amorphous InGaZnO4 of low density (4.75 g/cm³), O atom (bonded to 2 Ga and 1 Zn; to 1 In and 2 Ga without the defect; 3.38 Å from the defect) at an O vacancy (charge 0; the missing O was bonded to 1 In and 2 Zn; nearest metals In at 2.0 Å, Zn at 2.2 Å, Zn at 2.6 Å, Ga at 3.1 Å and Ga at 3.3 Å) | LAK on r2SCAN geometries (remark: such values missed their lab check; a learned potential made the glass; includes a lasting rearrangement of the glass; the sign means little, as η is near 1) | NQCC C_Q for ¹⁷O 3.90 MHz
non-crystalline In-Ga oxide of metal composition In:Ga = 1:1, O atom (bonded to 2 In and 1 Ga; 2.47 Å from the defect) at interstitial H (charge -1; as H on metal; nearest metals Ga at 1.8 Å, In at 2.0 Å, In at 2.7 Å, In at 3.1 Å and In at 3.4 Å) | LAK on r2SCAN geometries (remark: such values missed their lab check; a learned potential made the glass; usually not the lowest form at this charge; includes a lasting rearrangement of the glass) | NQCC C_Q for ¹⁷O 4.42 MHz
non-crystalline In-Zn oxide of metal composition In:Zn = 1:3, O atom (bonded to 1 In and 3 Zn; 1.82 Å from the defect) at an O vacancy (charge +2; the missing O was bonded to 2 In and 2 Zn; nearest metals In at 1.6 Å, Zn at 2.8 Å, In at 2.8 Å, Zn at 3.2 Å and Zn at 3.2 Å) | HSE06 on r2SCAN geometries (remark: such values missed their lab check; a learned potential made the glass; includes a lasting rearrangement of the glass; the sign means little, as η is near 1) | NQCC C_Q for ¹⁷O -4.38 MHz
amorphous In-Ga-Zn oxide (In:Ga:Zn = 2:2:1), O atom (bonded to 2 Ga; to 2 Ga and 1 Zn without the defect; 1.34 Å from the defect) at interstitial H (charge -1; as a hydroxyl; nearest metals Zn at 2.3 Å, Ga at 2.4 Å, Ga at 2.4 Å, In at 2.8 Å and In at 2.9 Å) | HSE06 on r2SCAN geometries (remark: such values missed their lab check; a learned potential made the glass; it may ionize in a larger cell; metals trap two of the electrons, and in HSE06 such forms are almost never as stable as charge +1) | NQCC C_Q for ¹⁷O -6.34 MHz
amorphous Ga2O3, O atom (bonded to 3 Ga; 2.40 Å from the defect) at interstitial H (charge -1; as a hydroxyl; nearest metals Ga at 2.4 Å, Ga at 2.4 Å, Ga at 2.5 Å, Ga at 2.8 Å and Ga at 3.2 Å) | LAK on r2SCAN geometries (remark: such values missed their lab check; a learned potential made the glass; metals trap two of the electrons, and in HSE06 such forms are almost never as stable as charge +1; includes a lasting rearrangement of the glass) | NQCC C_Q for ¹⁷O 4.60 MHz
non-crystalline In-Zn oxide of metal composition In:Zn = 1:5, O atom (bonded to 1 In and 3 Zn at 1.90 to 2.22 Å), quenched, defect-free, sample ID 1 | DFT-r2SCAN (remark: such values missed their lab check; a learned potential made the glass; the sign means little, as η is near 1) | NQCC C_Q for ¹⁷O 2.92 MHz | asymmetry parameter of the nuclear quadrupole interaction 0.95
amorphous In2O3, O atom (bonded to 3 In; to 4 In without the defect; 2.42 Å from the defect) at an O vacancy holding two H (charge 0; as two H on metals; the missing O was bonded to 4 In; nearest metals In at 1.8 Å, In at 2.4 Å, In at 2.5 Å, In at 3.1 Å and In at 3.7 Å) | HSE06 on r2SCAN geometries (remark: such values missed their lab check; a learned potential made the glass) | NQCC C_Q for ¹⁷O 5.84 MHz
non-crystalline In-Zn oxide of metal composition In:Zn = 1:1, O atom (neighbours Zn at 1.93 Å (which has 4 O), Zn at 1.97 Å (3 O), In at 2.18 Å (5 O), In at 2.34 Å (5 O); 2.77 Å from the defect) at an O vacancy (charge 0; the missing O was bonded to 2 In and 1 Zn; nearest metals Zn at 1.7 Å, In at 1.7 Å, In at 2.1 Å, In at 3.2 Å and In at 3.4 Å) | DFT-r2SCAN (remark: such values missed their lab check; a learned potential made the glass) | NQCC C_Q for ¹⁷O 2.53 MHz | asymmetry parameter of the nuclear quadrupole interaction 0.45